Mg2Au3Zn2 (Cmmm) by r²SCAN → density of electronic states at εF 0.25 per eV per atom